formula, symmetry, system, theory, result
RhSrF6, R-3, -, r2SCAN shifted to the HSE06 gap, computed onset above band gap 0.03 eV; onset of direct absorption at 10 per μm 2.42 eV; direct absorption at 589 nm 0.00 per μm; efficiency of an ideal solar cell 0.5 μm thick by direct absorption 7.3 %
InBa3S4Cl, I4/mcm, -, r2SCAN+SOC, valence split off energy 0.14 eV; valence spin splitting 0.00 meV; valence spin splitting coefficient α 0.00 eV Å; conduction spin splitting 0.00 meV; conduction spin splitting coefficient α 0.00 eV Å
RuMg4Y, Cmmm, 99Ru Mössbauer spectrum, r²SCAN, isomer shift against Ru metal (Ru) -0.16 mm/s; quadrupole coupling (Ru) 0.24 mm/s; field gradient Vzz (Ru) 3.12 ×10²¹ V/m²; field gradient's asymmetry (Ru) 0.92
ZnRh, C2/m, -, r²SCAN, colour CIELAB (L*) 84; colour CIELAB (a*) -2; colour CIELAB (b*) 3; colour CIELAB (C*) 4
Ti6Bi2As, P-62m, -, r²SCAN, "electrons per atom (filled shells, As 4s) 1.5; band centre from the Fermi level (filled shells, As 4s) -12.44 eV; electrons per atom (filled shells, As 4p) 3.8; band centre from the Fermi level (filled shells, As 4p) -4.64 eV"
PuK2Rb2O6, C2/m, -, r2SCAN+SOC, valence spin splitting 0.00 meV; valence spin splitting coefficient α 0.00 eV Å; conduction spin splitting 0.00 meV; conduction spin splitting coefficient α 0.00 eV Å
CsAcH2F6, C2/c, -, r²SCAN, hole mass (at 2° from c) 15 m_e; hole mass (at 2° from the normal to the bc plane) 22 m_e; hole mass (along b) 28 m_e
Sn4Pt3NiCa2, P-4m2, -, r²SCAN, nearest neighbours (Ni–Sn) 2.61 Å; nearest neighbours (Pt–Sn) 2.61 Å; nearest neighbours (Ca–Sn) 3.42 Å
CoMnAs6, C2/m, -, r²SCAN, nearest neighbours (Co–As) 2.34 Å; nearest neighbours (Mn–As) 2.43 Å
Pt3RhNi6, P21/m, -, r²SCAN, magnetisation 0.69 T; spin polarisation at Fermi level -69 %
cesium hexabromotungstate(V), R3m, -, r2SCAN+U+rVV10, bulk modulus 11 GPa
K2TlCeSe4, P2/m, -, r2SCAN+rVV10, resistivity times mean free path along worst axis 386 ×10⁻¹⁶ Ω m²; spin polarisation of current -26 %